Simulation summary

crystal; space group; functional; volume [Å³/atom]
orthorhombic InGaPSb; Pmm2, no. 25; DFT-PBEsol; 26.8